Computed values

## beta-Ga2O3 in C2/m, C on O's site next to interstitial H, on the O site with 3 Ga neighbours at a mean 1.91 Å, net spin 0 μB at charge +3 and 1 μB at charge +2, in a metastable form at charge +3
HSE06 + one-dimensional multiphonon theory results
remark: it has rearranged away from the named sites; one charge is never the lowest (negative U); the host also self-traps holes; the repulsion is overstated; such values missed their lab check badly, and real capture can be far faster
direct MPE hole capture cross section at room temperature (initial charge +2): 4e-23 cm²
direct MPE hole capture cross section at 450 K (initial charge +2): 6.4e-22 cm²
direct multiphonon hole capture coefficient at room temperature for the defect in charge state +2: 2.4e-16 cm³/s
activation energy of the hole capture cross section near 300 K for charge state +2: 0.19 eV

## 4H-SiC, Va_Si-Ti_Si pair, on the hexagonal site of Si and the quasi-cubic site of Si, net spin 2 μB at charge -2 and 1 μB at charge -3
HSE06 + one-dimensional multiphonon theory results
remark: from an extrapolated curve; such values missed their lab check badly, and real capture can be far faster
electron trapping cross-section at room temperature, direct multiphonon mechanism, trap charge -2 before capture: 9.2e-20 cm²
electron trapping cross-section at 150 K, direct multiphonon mechanism, trap charge -2 before capture: 7.6e-21 cm²
electron trapping cross-section at 450 K, direct multiphonon mechanism, trap charge -2 before capture: 3e-19 cm²
electron capture coefficient C_n at room temperature by direct multiphonon capture, initial charge state -2: 1.8e-12 cm³/s
apparent activation energy for thermally activated electron capture, from σ_n(T) near 300 K, capture at charge -2: 0.08 eV